bare AlN(10-10), ordered monolayer of the thiol C11H24OS (R-SH → RS* + H*, R = 11-hydroxyundecyl, H* on a surface anion) by optB88-vdW on rev-vdW-DF2 geometries (remark: this kind of calculation missed its lab check) → most stable coverage by energy per molecule (among 2.59, 3.24 and 4.32) 4.32 molecules/nm²
bare wurtzite ZnO(10-10), ordered monolayer of the phosphonic acid C12H11O3P (R-PO(OH)2 → RPO3H* + H*, R = biphenyl-4-yl, H* on a surface anion) by r2SCAN+rVV10 on rev-vdW-DF2 geometries (remark: this kind of calculation missed its lab check; at one density or more, protons moved, so the layer isn't quite the equation's product) → most stable coverage by energy per molecule (among 2.39, 2.98 and 3.98) 2.39 molecules/nm²
hydroxylated monoclinic HfO2(-111), with 2.3 terminal OH and 2.3 bridging OH per nm², ordered monolayer of the silanetriol C4H12O3Si (O-H* + R-Si(OH)3 → O-Si(OH)2R* + H2O, R = butyl) by r2SCAN+rVV10 on rev-vdW-DF2 geometries (remark: this kind of calculation missed its lab check; the silanes aren't cross-linked; at one density or more, protons moved, so the layer isn't quite the equation's product; at one density or more, includes a rearrangement of the surface) → packing density with the lower energy per molecule (2.29 vs. 4.58) 2.29 molecules/nm²
unmodified molybdenum (110), ordered monolayer of the carboxylic acid C12H22O2 (R-COOH → RCOO* + ½ H2, R = undec-10-enyl) by BEEF-vdW on rev-vdW-DF2 geometries (remark: this kind of calculation missed its lab check; at one density or more, a carboxylate has bent over, and binds through its carbon too) → most stable coverage by energy per molecule (among 3.58, 4.09 and 4.77) 3.58 molecules/nm²